compound	symmetry	system	method	remark	result	experimental value
As2 Au1 In1	C2/m	(010) facet, t_film = 5.5 Å	DFT-r2SCAN	-	work function 3.9 eV	-
Mg2CdZnO4	P3m1	(11-20) surface, 5.0 Å film	HSEsol	-	theoretical smallest direct gap 3.086 eV	-
Al2 C2 Ta3 Zr1	P3m1	-	HISS	-	density of states within about 0.2 eV of the Fermi level 0.270 states/eV per atom	-
pyrochlore Sc2Si2O7	Fd-3m	-	HSE06+BSE	-	binding energy of the lowest direct exciton 0.792 eV; energy of the lowest bright exciton 5.063 eV; reflectance at 589 nm 12.12 %; refractive index at 589 nm 2.068	Sc2Si2O7 (C2/m): refractive index 1.785 (at 589 nm, middle principal value)
β-BiFeO3	Pnma	(100) surface, 5.5 Å film	r2SCAN+rVV10	not the ground state	theoretical band gap 0.8 eV	-
Ag1 Mg4 Y5	P4/mmm	substitutional La impurity at the Y site (site 3 of 3), site fraction 1/20	r2SCAN+SOC	doubtful: it includes the strain energy of another functional's geometry	substitution energy 0.1 eV	-
C1 N1 Sc3 Sn1	P-3m1	substitutional O impurity at the N site, site fraction 1/6	DFT-r2SCAN	-	density of states within about 0.4 eV of the Fermi level 0.340 states/eV per atom	-
wurtzite BP	-	(10-10) facet, t_film = 11.0 Å	DFT-r2SCAN	-	electron affinity 4.4 eV	-
MgHgZn4S6	P3m1	neutral Li interstitial, 36-atom cell	AM05	-	theoretical widest gap near the Fermi level 1.323 eV; theoretical gap between filled and empty levels 0.000 eV	-
Pt2 S4 Te2 V1	C2/m	nanosheet, 1-layer-thick film	r2SCAN+D3(BJ)	-	cleavage energy 0.4 J/m2	-
Fe1 Ni1 Ti4	Cmmm	-	DFT-PBEsol	-	density of states within about 0.2 eV of the Fermi level 1.093 states/eV per atom; shear modulus (Hill average) 66.44 GPa; Young's modulus (Hill average) 175.0 GPa; Poisson's ratio (Hill average) 0.317; longitudinal speed of sound in a polycrystal 6.378 km/s; transverse speed of sound in a polycrystal 3.300 km/s	-
Au1 In1 Mg1	F-43m	(110) facet, t_film = 4.5 Å	r2SCAN+SOC	-	density of states within about 0.2 eV of the Fermi level 0.647 states/eV per atom	-
Fe13 Ge3	Pm-3m	substitutional As impurity at the Ge site, site fraction 1/6	DFT-PBEsol	doubtful	net spin moment of the cell 48.56 μB	-
Ba1 Ge1 O7 Si1 Zn2	P2₁/m	-	MACE-MPA-0 (machine-learned potential)	-	volume 15 Å³/atom	-
Al1 O4 W1	C2/m	substitutional Au impurity at the W site, site fraction 1/6	DFT (LDA)	doubtful: it includes the strain energy of another functional's geometry	substitution energy 7.6 eV	-
Ag1 Cd1 In2 Na1 S6 Zn1	Pm	-	r2SCAN0	doubtful: it includes the strain energy of another functional's geometry	energy of mixing from NaAgCd2In2S6 and NaAgZn2In2S6 in the Pm structure -0.001 meV/atom	-
In1 Ni8 Sn2	Immm	(001) facet, t_film = 16.4 Å	DFT-PBEsol	-	density of states within about 0.2 eV of the Fermi level 0.957 states/eV per atom	-
Cu1 Mg3 O4	Pm-3m	-	PBEsol+D3	-	density of states within about 0.4 eV of the Fermi level 0.167 states/eV per atom	-
H2 Ta1	-	(111) slab, film thickness ~10 Å	HSE12	-	density of states within about 0.2 eV of the Fermi level 0.368 states/eV per atom	-
La2ZnCrO6	R-3	Sb substituting for Zn, 1 in 4	PBEsol+SOC	-	net spin moment of the cell 10.99 μB; largest spin moment on one atom 2.491 μB; largest orbital moment on one atom, in size 0.044 μB	-
Rh2 Y1 Zn4	P4₂/mnm	(100) facet, t_film = 7.4 Å	r2SCAN+SOC	-	work function 4.0 eV	-
As1 Ni1 P1 Zr2	P6₃/mmc	neutral Ni-on-As antisite defect, supercell size: 30 atoms	DFT-r2SCAN	-	mean outward shift of the defect site's first shell of neighbours -0.048 Å; largest shift of a host atom 0.089 Å	-
La4HfAs5	I4	-	DFT-PBEsol	-	density of states within about 0.4 eV of the Fermi level 0.267 states/eV per atom	-
LuCo2Ge2	I4/mmm	(100) surface, 3.9 Å film	HISS	doubtful: it includes the strain energy of another functional's geometry	surface energy 2.1 J/m2	-
Sc4 Si1 Te3	I4/mmm	(100) facet, t_film = 11.4 Å	DFT-PBEsol	-	surface energy 0.5 J/m2	-
Au1 Sb1	Pnma	substitutional In impurity at the Sb site, site fraction 1/16	DFT-PBEsol	-	substitution energy -0.3 eV	-
Co15 In1 Mn8 Si8	F-43m	-	r2SCAN+rVV10	-	density of states within about 0.4 eV of the Fermi level 0.290 states/eV per atom; spin polarisation near the Fermi level 44.81 %; largest spin moment on one atom 3.325 μB	-
TiIn	-	(001) film, about 10 Å thick ({10-10} on the underlying hexagonal axes), with Cd for the outermost In	SOGGA	-	net magnetic moment 0.6 μB/atom	-
In3 La3 Ni1 Pt2	P-62m	-	HISS	-	density of states within about 0.2 eV of the Fermi level 0.637 states/eV per atom	-
Cu2 Hf1 In1	-	(110) slab, thickness ~9 Å, Co replacing the outermost Cu atoms	DFT-PBEsol	doubtful	largest spin moment on one atom 0.140 μB	-
NbAu2	P6/mmm	Sn substituting for Nb, 1 in 9	PET-MAD-S 1.6 (machine-learned potential)	-	substitution energy 0.8 eV	-
wurtzite GaN	P63mc	Re substituting for Ga, 1 in 18	r2SCAN+rVV10	-	substitution energy 5.4 eV	-